Sc2Al2As3N (I4/mmm)
functional: MACE-MPA-0 (machine-learned potential)
remark: without LO-TO splitting
highest-frequency Γ mode without LO–TO splitting: 613 1/cm

Pb4AuRh (I422, tetragonal)
functional: PET-OMAD-S (machine-learned potential)
mean atomic volume: 23.4 Å³ per atom

hexagonal perovskite rubidium nickel trichloride, -0.75% biaxial strain in the (0001) plane
functional: PBE
remark: without LO-TO splitting
highest-frequency Γ mode without LO–TO splitting: 270 1/cm

Ti3Sr2BaO9 (Cmmm, orthorhombic)
functional: PBE
CBM effective mass: 0.59 m_e

CoMnSb2As2 (Pm, monoclinic), at 4 GPa
functional: PBE
cell length a: 5.518 angstrom
unit cell dimension b: 3.069 angstrom
c lattice constant: 6.222 angstrom
ρ: 7.993 g/cc
average nearest-neighbor distance ⟨dNN⟩: 2.425 angstrom
minimum first-shell distance around Mn: 2.381 angstrom

SnCSi2O8 (Pm)
functional: vdW-DF-cx
calculated Eg: 0.00 eV

MnCdCl4, isolated sheet, +2.4% biaxial strain in its plane
functional: PBEsol+U
magnetic moment: 0.83 μ_B/atom

Al3P2As (P3m1)
functional: HSE06@PBE
calculated Eg: 2.03 eV